crystal  space group  case  method  remark  result
YPd5Al  P4/mmm  -  DFT (PBEsol)  -  density of states within about 0.4 eV of the Fermi energy 0.436 states/eV per atom
IrPt3B8  Fmm2  -  DFT (r2SCAN)  -  density of states within about 0.4 eV of the Fermi energy 0.301 states/eV per atom
TiPd2  I4/mmm  In_Pd center, 1-in-18 replacement  DFT (r2SCAN)  -  density of states within about 0.4 eV of the Fermi energy 0.529 states/eV per atom
CaRuBN  P4/nmm  Ir substituting for Ru, 25% Ir  hybrid DFT (HSE06)  -  density of states within about 0.4 eV of the Fermi energy 0.322 states/eV per atom
AuCu2Al3  P4/mmm  -  vdW-DF3-opt2  -  density of states within about 0.4 eV of the Fermi energy 0.269 states/eV per atom
Zr2Ga  P63/mmc  neutral V_Zr center (14-fold site), simulation box of 36 atoms  DFT (r2SCAN)  -  density of states within about 0.4 eV of the Fermi energy 0.823 states/eV per atom
ScIr2As2  Fmmm  -  rSCAN  -  density of states within about 0.4 eV of the Fermi energy 0.557 states/eV per atom
CaIrNi  C2/m  neutral Ni_Ir center, simulation box of 36 atoms  hybrid DFT (HSE06)  -  density of states within about 0.4 eV of the Fermi energy 0.472 states/eV per atom
PtAs  P-3m1  -  TM  -  density of states within about 0.4 eV of the Fermi energy 0.400 states/eV per atom
Co2Ni3Al5  P4/mmm  neutral Co vacancy, 40-atom cell  DFT (r2SCAN)  doubtful  density of states within about 0.4 eV of the Fermi energy 0.421 states/eV per atom; spin polarisation near the Fermi level -2.12 %; M_tot per cell 3.519 Bohr magnetons; max. atomic spin moment m_s 0.830 Bohr magnetons
Pd3SbO8  R-3m  neutral V_O center (next to 2 Pd and 1 Sb), simulation box of 24 atoms  hybrid DFT (HSE06)  doubtful: the average over energy may be far from the value at the Fermi level itself, and can even change the other way  density of states within about 0.4 eV of the Fermi energy 0.080 states/eV per atom
D024 TiPt3  P63/mmc  -  BEEF-vdW  doubtful: the average over energy may be far from the value at the Fermi level itself, and can even change the other way  density of states within about 0.4 eV of the Fermi energy 0.596 states/eV per atom